Computed values

C12H20N4O12P4 [P-1] by r²SCAN with spin–orbit coupling -> valence spin splitting 0.00 meV, valence spin splitting coefficient α 0.00 eV Å, conduction spin splitting 0.00 meV, conduction spin splitting coefficient α 0.00 eV Å
C18H16N2O4 [P-1] by r²SCAN with spin–orbit coupling -> valence spin splitting 0.00 meV, valence spin splitting coefficient α 0.00 eV Å, conduction spin splitting 0.00 meV, conduction spin splitting coefficient α 0.00 eV Å
Y2TeSeS [C2/m] by r²SCAN with spin–orbit coupling -> valence spin splitting 0.00 meV, valence spin splitting coefficient α 0.00 eV Å, conduction spin splitting 0.00 meV, conduction spin splitting coefficient α 0.00 eV Å
Ba8AsP3Br4 [R-3m] by r²SCAN with spin–orbit coupling -> valence spin splitting 0.00 meV, valence spin splitting coefficient α 0.00 eV Å, conduction spin splitting 0.00 meV, conduction spin splitting coefficient α 0.00 eV Å
KInTi2O6 [C2/c] by r²SCAN with spin–orbit coupling -> valence spin splitting 0.00 meV, valence spin splitting coefficient α 0.00 eV Å, conduction spin splitting 0.00 meV, conduction spin splitting coefficient α 0.00 eV Å
KRhAs2O7 [P-1] by r²SCAN with spin–orbit coupling -> valence spin splitting 0.00 meV, valence spin splitting coefficient α 0.00 eV Å, conduction spin splitting 0.00 meV, conduction spin splitting coefficient α 0.00 eV Å
Na2(SH)I [P2_1/m] by r²SCAN with spin–orbit coupling -> valence spin splitting 0.00 meV, valence spin splitting coefficient α 0.00 eV Å, conduction spin splitting 0.00 meV, conduction spin splitting coefficient α 0.00 eV Å
CsInAl2Br8 [R-3] by r²SCAN with spin–orbit coupling -> valence spin splitting 0.00 meV, valence spin splitting coefficient α 0.00 eV Å, conduction spin splitting 0.00 meV, conduction spin splitting coefficient α 0.00 eV Å
Tl2SnIBrCl2 [I4mm] by r²SCAN with spin–orbit coupling -> valence spin splitting 0.00 meV, conduction spin splitting 160 meV, conduction spin splitting coefficient α 1.3 eV Å
Zn3BeO4 [Pmn2_1] by r²SCAN with spin–orbit coupling -> valence spin splitting 0.00 meV, conduction spin splitting 0.00 meV
Rb2Li2TiSe4 [P4_2/mcm] by r²SCAN with spin–orbit coupling -> valence spin splitting 0.00 meV, valence spin splitting coefficient α 0.00 eV Å, conduction spin splitting 0.00 meV, conduction spin splitting coefficient α 0.00 eV Å
SrGeAs2 [I-42d] by r²SCAN with spin–orbit coupling -> valence spin splitting 0.00 meV, valence spin splitting coefficient α 0.15 eV Å, conduction spin splitting 24 meV